{"compound": "L12 VPt₃", "system": "under uniaxial strain of -1% in the [111] direction", "method": "MN15-L", "remark": "doubtful", "average band velocity magnitude at E_F [10⁵ m/s]": 2.937}
{"compound": "Ba₂IrCu", "space_group": "R3m", "system": "at 0.5 GPa", "method": "HSE03+SOC", "remark": "doubtful", "average band velocity magnitude at E_F [10⁵ m/s]": 2.464}
{"compound": "TiTaCu2", "space_group": "P-6m2", "method": "DFT-PBEsol", "remark": "doubtful", "average band velocity magnitude at E_F [10⁵ m/s]": 2.580}
{"compound": "MoAu₂Cu", "space_group": "P4mm", "method": "DFT-PBEsol", "remark": "doubtful", "average band velocity magnitude at E_F [10⁵ m/s]": 4.005}
{"compound": "ZnSi", "space_group": "R-3m", "method": "DFT-PBEsol", "remark": "doubtful", "average band velocity magnitude at E_F [10⁵ m/s]": 11.68}
{"compound": "PtZn₂", "space_group": "I4/mmm", "system": "cell parameters taken from PtAu₂", "method": "DFT (r2SCAN)", "remark": "doubtful", "average band velocity magnitude at E_F [10⁵ m/s]": 8.677}
{"compound": "Rh", "space_group": "P6₃/mmc", "method": "hybrid DFT (HSE06)", "average band velocity magnitude at E_F [10⁵ m/s]": 4.865}
{"compound": "PtSb2", "space_group": "Fm-3m", "method": "DFT (r2SCAN)", "remark": "doubtful", "average band velocity magnitude at E_F [10⁵ m/s]": 7.350}